DFT results

Crystal	Space group	Method	Magnetic moment [μB/atom]
monoclinic Ge2PbSe4Sn	Pm, no. 6	r2SCAN	0.00